{"formula": "KPbYCl6", "sg": "P-31c", "xc": "r2SCAN shifted to the HSE06 gap + spin-orbit coupling", "refractive index at long wavelengths": 1.78, "electronic permittivity": 3.16, "refractive index at 589 nm": 1.82, "birefringence at long wavelengths": 0.057, "birefringence at 589 nm": 0.065, "Abbe number": 25}
{"formula": "CeCr(BO3)2", "sg": "R-3", "xc": "r2SCAN+U shifted to the HSE06 gap", "refractive index at long wavelengths": 1.84, "electronic permittivity": 3.40, "refractive index at 589 nm": 1.87, "birefringence at long wavelengths": 0.071, "birefringence at 589 nm": 0.075, "Abbe number": 47}
{"formula": "SrCu(SeO3)2", "sg": "C2/c", "xc": "r2SCAN shifted to the HSE06 gap", "refractive index at long wavelengths": 1.80, "electronic permittivity": 3.24, "refractive index at 589 nm": 1.83, "birefringence at long wavelengths": 0.183, "birefringence at 589 nm": 0.205, "Abbe number": 36}
{"formula": "Tl2SeS4", "sg": "C2/m", "xc": "r2SCAN+rVV10 shifted to the HSE06 gap", "refractive index at long wavelengths": 3.35, "electronic permittivity": 11.2, "refractive index at 589 nm": 4.52, "birefringence at long wavelengths": 0.870, "birefringence at 589 nm": 2.040, "onset of direct absorption at 1 per μm [eV]": 1.48}
{"formula": "K3IrF6", "sg": "P21/c", "xc": "r2SCAN shifted to the HSE06 gap + spin-orbit coupling", "refractive index at long wavelengths": 1.48, "electronic permittivity": 2.20, "refractive index at 589 nm": 1.49, "birefringence at long wavelengths": 0.005, "birefringence at 589 nm": 0.005, "Abbe number": 79}
{"formula": "Pb2VCl6", "sg": "R-3", "xc": "r2SCAN+U+rVV10 shifted to the HSE06 gap", "refractive index at long wavelengths": 2.04, "electronic permittivity": 4.15, "refractive index at 589 nm": 2.11, "birefringence at long wavelengths": 0.031, "birefringence at 589 nm": 0.038, "onset of direct absorption at 1 per μm [eV]": 2.93}
{"formula": "RaSeF", "sg": "C2/m", "xc": "r2SCAN+rVV10 shifted to the HSE06 gap", "refractive index at long wavelengths": 2.01, "electronic permittivity": 4.03, "refractive index at 589 nm": 2.07, "birefringence at long wavelengths": 0.225, "birefringence at 589 nm": 0.249, "Abbe number": 19}
{"formula": "LiVO(AsO4)", "sg": "Pnma", "xc": "r2SCAN+U shifted to the HSE06 gap", "refractive index at long wavelengths": 1.89, "electronic permittivity": 3.56, "refractive index at 589 nm": 1.93, "birefringence at long wavelengths": 0.176, "birefringence at 589 nm": 0.193, "Abbe number": 33}
{"formula": "Sr2NdCu2GaO7", "sg": "Ima2", "xc": "r2SCAN shifted to the HSE06 gap", "refractive index at long wavelengths": 2.12, "electronic permittivity": 4.51, "refractive index at 589 nm": 2.25, "birefringence at long wavelengths": 0.307, "birefringence at 589 nm": 0.439, "Abbe number": 9.3}
{"formula": "PbAc2Br8", "sg": "C2/m", "xc": "r2SCAN shifted to the HSE06 gap + spin-orbit coupling", "refractive index at long wavelengths": 2.04, "electronic permittivity": 4.15, "refractive index at 589 nm": 2.11, "birefringence at long wavelengths": 0.129, "birefringence at 589 nm": 0.152, "Abbe number": 18}
{"formula": "ZrGe2O6", "sg": "C2/c", "xc": "r2SCAN shifted to the HSE06 gap", "refractive index at long wavelengths": 1.76, "electronic permittivity": 3.08, "refractive index at 589 nm": 1.78, "birefringence at long wavelengths": 0.066, "birefringence at 589 nm": 0.071, "Abbe number": 47}
{"formula": "Cu2Mg3Si4O14", "sg": "C2/c", "xc": "r2SCAN shifted to the HSE06 gap", "refractive index at long wavelengths": 1.88, "electronic permittivity": 3.53, "refractive index at 589 nm": 2.02, "birefringence at long wavelengths": 0.137, "birefringence at 589 nm": 0.186, "onset of direct absorption at 1 per μm [eV]": 2.22}
{"formula": "K2NaAgSe2", "sg": "Ibam", "xc": "r2SCAN+rVV10 shifted to the HSE06 gap", "refractive index at long wavelengths": 2.14, "electronic permittivity": 4.56, "refractive index at 589 nm": 2.33, "birefringence at long wavelengths": 0.026, "birefringence at 589 nm": 0.041, "onset of direct absorption at 1 per μm [eV]": 2.26}
{"formula": "BaPuF5", "sg": "P4/mmm", "xc": "r2SCAN shifted to the HSE06 gap", "refractive index at long wavelengths": 1.60, "electronic permittivity": 2.54, "refractive index at 589 nm": 1.61, "birefringence at long wavelengths": 0.033, "birefringence at 589 nm": 0.036, "Abbe number": 86}
{"formula": "Bi2SnS4", "sg": "C2/m", "xc": "r2SCAN+rVV10 shifted to the HSE06 gap", "refractive index at long wavelengths": 3.93, "electronic permittivity": 15.4, "refractive index at 589 nm": 4.38, "birefringence at long wavelengths": 0.579, "birefringence at 589 nm": 1.078, "onset of direct absorption at 1 per μm [eV]": 1.24}
{"formula": "Cs2Mg3GeAs4", "sg": "C222", "xc": "r2SCAN+rVV10 shifted to the HSE06 gap", "refractive index at long wavelengths": 2.70, "electronic permittivity": 7.28, "refractive index at 589 nm": 2.96, "birefringence at long wavelengths": 0.144, "birefringence at 589 nm": 0.306, "onset of direct absorption at 1 per μm [eV]": 1.54}
{"formula": "BiInCl6", "sg": "C2", "xc": "r2SCAN shifted to the HSE06 gap + spin-orbit coupling", "refractive index at long wavelengths": 1.98, "electronic permittivity": 3.93, "refractive index at 589 nm": 2.06, "birefringence at long wavelengths": 0.065, "birefringence at 589 nm": 0.073, "Abbe number": 16}
{"formula": "Rb4Cd3F10", "sg": "I4/mmm", "xc": "r2SCAN shifted to the HSE06 gap", "refractive index at long wavelengths": 1.48, "electronic permittivity": 2.20, "refractive index at 589 nm": 1.49, "birefringence at long wavelengths": 0.002, "birefringence at 589 nm": 0.002, "Abbe number": 78}
{"formula": "Ac2PbAt2", "sg": "R-3m", "xc": "r2SCAN+rVV10 shifted to the HSE06 gap", "refractive index at long wavelengths": 3.30, "electronic permittivity": 10.9, "refractive index at 589 nm": 3.19, "birefringence at long wavelengths": 0.617, "birefringence at 589 nm": 0.571, "onset of direct absorption at 1 per μm [eV]": 0.87}
{"formula": "CaMgNiF6", "sg": "P-31c", "xc": "r2SCAN+U shifted to the HSE06 gap", "refractive index at long wavelengths": 1.44, "electronic permittivity": 2.08, "refractive index at 589 nm": 1.45, "birefringence at long wavelengths": 0.010, "birefringence at 589 nm": 0.011, "Abbe number": 92}
{"formula": "RbTaB2O6", "sg": "Pmn2_1", "xc": "r2SCAN shifted to the HSE06 gap", "refractive index at long wavelengths": 1.73, "electronic permittivity": 2.99, "refractive index at 589 nm": 1.75, "birefringence at long wavelengths": 0.032, "birefringence at 589 nm": 0.039, "Abbe number": 39}
{"formula": "YPaN2Se", "sg": "I4mm", "xc": "r2SCAN shifted to the HSE06 gap", "refractive index at long wavelengths": 2.86, "electronic permittivity": 8.15, "refractive index at 589 nm": 3.14, "birefringence at long wavelengths": 0.268, "birefringence at 589 nm": 0.354, "onset of direct absorption at 1 per μm [eV]": 2.68}
{"formula": "Tl2NbBr4Cl2", "sg": "C2/m", "xc": "r2SCAN+rVV10 shifted to the HSE06 gap", "refractive index at long wavelengths": 2.21, "electronic permittivity": 4.88, "refractive index at 589 nm": 2.24, "birefringence at long wavelengths": 0.059, "birefringence at 589 nm": 0.264, "onset of direct absorption at 1 per μm [eV]": 1.74}
{"formula": "MgUI6", "sg": "P-31m", "xc": "r2SCAN+rVV10 shifted to the HSE06 gap", "refractive index at long wavelengths": 2.05, "electronic permittivity": 4.20, "refractive index at 589 nm": 2.14, "birefringence at long wavelengths": 0.065, "birefringence at 589 nm": 0.071, "onset of direct absorption at 1 per μm [eV]": 2.66}
{"formula": "C8H24F6N2Tc", "sg": "R-3", "xc": "r2SCAN+rVV10 shifted to the HSE06 gap", "refractive index at long wavelengths": 1.50, "electronic permittivity": 2.26, "refractive index at 589 nm": 1.51, "birefringence at long wavelengths": 0.002, "birefringence at 589 nm": 0.002, "Abbe number": 74}
{"formula": "Ba2LaMoO6", "sg": "C2/m", "xc": "r2SCAN+U shifted to the HSE06 gap", "refractive index at long wavelengths": 2.19, "electronic permittivity": 4.78, "refractive index at 589 nm": 2.27, "birefringence at long wavelengths": 0.062, "birefringence at 589 nm": 0.076, "onset of direct absorption at 1 per μm [eV]": 3.11}
{"formula": "Tl2PbCl8", "sg": "C2/m", "xc": "r2SCAN+rVV10 shifted to the HSE06 gap", "refractive index at long wavelengths": 2.02, "electronic permittivity": 4.08, "refractive index at 589 nm": 2.12, "birefringence at long wavelengths": 0.218, "birefringence at 589 nm": 0.249, "Abbe number": 12}
{"formula": "C4H6O7Sr", "sg": "P2_1", "xc": "r2SCAN+rVV10 shifted to the HSE06 gap", "refractive index at long wavelengths": 1.58, "electronic permittivity": 2.50, "refractive index at 589 nm": 1.59, "birefringence at long wavelengths": 0.016, "birefringence at 589 nm": 0.016, "Abbe number": 65}
{"formula": "K2BaCd2Te4", "sg": "C2/m", "xc": "r2SCAN+rVV10 shifted to the HSE06 gap", "refractive index at long wavelengths": 2.40, "electronic permittivity": 5.76, "refractive index at 589 nm": 2.71, "birefringence at long wavelengths": 0.092, "birefringence at 589 nm": 0.223, "onset of direct absorption at 1 per μm [eV]": 2.19}
{"formula": "CoPaF6", "sg": "R-3", "xc": "r2SCAN+U shifted to the HSE06 gap", "refractive index at long wavelengths": 1.49, "electronic permittivity": 2.22, "refractive index at 589 nm": 1.50, "birefringence at long wavelengths": 0.001, "birefringence at 589 nm": 0.001, "Abbe number": 70}
{"formula": "K4HfSe4", "sg": "P4_2/nmc", "xc": "r2SCAN+rVV10 shifted to the HSE06 gap", "refractive index at long wavelengths": 1.97, "electronic permittivity": 3.89, "refractive index at 589 nm": 2.06, "birefringence at long wavelengths": 0.014, "birefringence at 589 nm": 0.017, "Abbe number": 14}
{"formula": "Sr5Sb2O2", "sg": "Ima2", "xc": "r2SCAN+rVV10 shifted to the HSE06 gap", "refractive index at long wavelengths": 2.51, "electronic permittivity": 6.31, "refractive index at 589 nm": 3.14, "birefringence at long wavelengths": 0.033, "birefringence at 589 nm": 0.106, "onset of direct absorption at 1 per μm [eV]": 2.04}